Computed values

- BN (F-43m, #216), copper on the boron site, charge state -1, 1 unpaired electron, free-carrier scattering neglected: HSE06 (partly with r2SCAN force constants) + T-matrix and Boltzmann transport (remark: the same calculation in r2SCAN missed its lab check on dopants that give free carriers; the defect's scattering is probably a little low; leaves out scattering by the defect's spin or reorientation; rough, as its electronic state depends on the k-points; the force constants are rough) lattice thermal conductivity at 300 K (1e17 defects/cm³) 898 W/(m K), lattice thermal conductivity at 300 K (1e18 defects/cm³) 848 W/(m K), lattice thermal conductivity at 300 K (1e19 defects/cm³) 624 W/(m K), lattice thermal conductivity at 300 K (1e20 defects/cm³) 265 W/(m K)
- 3C-SiC (F-43m, #216), nitrogen in an interstitial position, net charge: +1, unpaired electrons: 2, free-carrier scattering omitted: r2SCAN + T-matrix and Boltzmann transport (remark: this method missed its lab check on dopants that give free carriers; the defect's scattering is probably a little low; leaves out scattering by the defect's spin or reorientation; may not be converged in the phonon mesh) lattice thermal conductivity at 300 K (1e17 defects/cm³) 504 W/(m K), lattice thermal conductivity at 300 K (1e18 defects/cm³) 496 W/(m K), lattice thermal conductivity at 300 K (1e19 defects/cm³) 439 W/(m K), lattice thermal conductivity at 300 K (1e20 defects/cm³) 275 W/(m K), lattice thermal conductivity at 300 K (1e21 defects/cm³) 129 W/(m K)
- wurtzite ZnO (P63mc), Co on Zn's site, neutral, 3 unpaired electrons, 1e20 defects/cm³, averaged over directions: r2SCAN + T-matrix and Boltzmann transport (remark: this method missed its lab check; leaves out scattering by the defect's spin or reorientation; the change in the bonds probably reaches beyond the atoms calculated) lattice thermal conductivity at 300 K (with only the defect's mass change) 47.9 W/(m K), lattice thermal conductivity at 300 K (with only the defect's force-constant change) 47.7 W/(m K)
- bixbyite In2O3, gadolinium on the indium site, C2 site of the In sublattice, no net charge, 1x10^20 defects per cm^3: PBEsol (partly with r2SCAN force constants) + T-matrix and Boltzmann transport (remark: the same calculation in r2SCAN missed its lab check) lattice thermal conductivity at 300 K (with only the defect's mass change) 12.5 W/(m K), lattice thermal conductivity at 300 K (with only the defect's force-constant change) 12.5 W/(m K)
- monoclinic HfO2, copper on the hafnium site, -2 charge state with 1 unpaired electron, Cu relaxed away from the lattice site, without free-carrier scattering, 1e20 defects per cm³, orientationally averaged: PBEsol (partly with r2SCAN force constants) + T-matrix and Boltzmann transport (remark: the same calculation in r2SCAN missed its lab check on dopants that give free carriers; the defect's scattering is probably a little low; leaves out scattering by the defect's spin or reorientation; the host's anharmonic force constants fit less well than usual) lattice thermal conductivity at 300 K (with only the defect's force-constant change) 9.72 W/(m K)
- β-Si3N4, selenium on the nitrogen site, N site at Wyckoff 2c (3-fold axis), q = -1, without phonon–carrier scattering, defect density 1e20 cm⁻³: r2SCAN + T-matrix and Boltzmann transport (remark: this method missed its lab check on dopants that give free carriers; the defect's scattering is probably a little low; may not be converged in the phonon mesh; this method makes the pure crystal's conductivity far too high) lattice thermal conductivity at 300 K (perpendicular to c) 58.4 W/(m K), lattice thermal conductivity at 300 K (along c) 105 W/(m K)
- cubic BAs (F-43m, #216), molybdenum in an interstitial position, charge state q = 0: PBEsol (partly with r2SCAN force constants) + T-matrix and Boltzmann transport (remark: the same calculation in r2SCAN missed its lab check; rough, as it's largely extrapolated to long waves; from a small supercell, whose images affect the defect strongly; the force constants are rough) lattice thermal conductivity at 300 K (1e21 defects/cm³) 31.8 W/(m K)
- diamond (C), nickel substitutional, net charge +2 per defect, number density 1 x 10^20/cm^3, scattering by free charge carriers excluded: PBEsol (partly with r2SCAN force constants) + T-matrix and Boltzmann transport (remark: the same calculation in r2SCAN missed its lab check on dopants that give free carriers; from a small supercell, whose images affect the defect strongly) lattice thermal conductivity at 300 K (with only the defect's mass change) 667 W/(m K), lattice thermal conductivity at 300 K (with only the defect's force-constant change) 838 W/(m K)
- ZnInGaO4 (R3m, #160), tin on the zinc site, ordered model, q = +2, n_def = 1×10²⁰ cm⁻³, without phonon-carrier scattering: PBEsol (partly with r2SCAN force constants) + T-matrix and Boltzmann transport (remark: the same calculation in r2SCAN missed its lab check on dopants that give free carriers; the defect's scattering is probably a little low; the real, disordered material conducts heat much less well) lattice thermal conductivity at 300 K (along c) 15.3 W/(m K)
- corundum (Al2O3), nitrogen in an interstitial position, charge state +3, free-carrier scattering neglected, defect concentration 1 × 10²⁰ cm⁻³, directionally averaged: r2SCAN + T-matrix and Boltzmann transport (remark: this method missed its lab check on dopants that give free carriers; the defect's scattering is probably a little low) lattice thermal conductivity at 300 K (with only the defect's force-constant change, as if it had no mass) 28.6 W/(m K)
- GaAs, phosphorus in an interstitial position, net charge -1 per defect, number density 1 x 10^20/cm^3, scattering by free charge carriers excluded: HSE06 (partly with r2SCAN force constants) + T-matrix and Boltzmann transport (remark: the same calculation in r2SCAN missed its lab check on dopants that give free carriers; the defect's scattering is probably a little low; from a small supercell, whose images affect the defect strongly) lattice thermal conductivity at 300 K (free paths limited by boundaries to 20 nm) 5.24 W/(m K), lattice thermal conductivity at 300 K (free paths limited by boundaries to 100 nm) 9.23 W/(m K), lattice thermal conductivity at 300 K (free paths limited by boundaries to 1000 nm) 14.0 W/(m K)
- zinc-blende ZnSe (F-43m), H on Se's site, charge +1, H relaxed off the site, no free-carrier scattering: PBEsol (partly with r2SCAN force constants) + T-matrix and Boltzmann transport (remark: the same calculation in r2SCAN missed its lab check on dopants that give free carriers; the defect's scattering is probably a little low) lattice thermal conductivity at 300 K (1e17 defects/cm³) 18.1 W/(m K), lattice thermal conductivity at 300 K (1e18 defects/cm³) 17.8 W/(m K), lattice thermal conductivity at 300 K (1e19 defects/cm³) 15.7 W/(m K), lattice thermal conductivity at 300 K (1e20 defects/cm³) 9.22 W/(m K), lattice thermal conductivity at 300 K (1e21 defects/cm³) 3.62 W/(m K)
- zinc-blende BP (F-43m), H on P's site, charge -1, 1 unpaired electron, H relaxed off the site, no free-carrier scattering, 1e20 defects/cm³: HSE06 (partly with r2SCAN force constants) + T-matrix and Boltzmann transport (remark: the same calculation in r2SCAN missed its lab check on dopants that give free carriers; leaves out scattering by the defect's spin or reorientation; from a small supercell, whose images affect the defect strongly) lattice thermal conductivity at 300 K (with only the defect's mass change) 359 W/(m K), lattice thermal conductivity at 300 K (with only the defect's force-constant change) 145 W/(m K)
- zinc-blende GeSi, iron on the silicon site, ordered configuration, -2 charge state, 4 unpaired spins, carrier scattering excluded, defect density 1e20 cm⁻³: PBEsol (partly with r2SCAN force constants) + T-matrix and Boltzmann transport (remark: the same calculation in r2SCAN missed its lab check on dopants that give free carriers; leaves out scattering by the defect's spin or reorientation; the real, disordered material conducts heat much less well; sensitive to a small gap between the defect's levels) lattice thermal conductivity at 300 K (free paths limited by boundaries to 20 nm) 6.81 W/(m K), lattice thermal conductivity at 300 K (free paths limited by boundaries to 100 nm) 13.0 W/(m K), lattice thermal conductivity at 300 K (free paths limited by boundaries to 1000 nm) 21.8 W/(m K)
- wurtzite BeO (P63mc), Ga on Be's site, charge -1, no free-carrier scattering, 1e20 defects/cm³, averaged over directions: r2SCAN + T-matrix and Boltzmann transport (remark: this method missed its lab check on dopants that give free carriers) lattice thermal conductivity at 300 K (with only the defect's mass change) 191 W/(m K)
- α-Ga2O3 (R-3c), S on O's site, neutral, 1e20 defects/cm³, averaged over directions: r2SCAN + T-matrix and Boltzmann transport (remark: this method missed its lab check) lattice thermal conductivity at 300 K (with only the defect's mass change) 16.3 W/(m K), lattice thermal conductivity at 300 K (with only the defect's force-constant change) 14.7 W/(m K)